Crystal, Space group, System, Method, Surface energy per unit area [J m-2]
iridium germanide (IrGe), Pnma, "(110) surface, 4.5-Å-thick slab", PBEsol, 1.86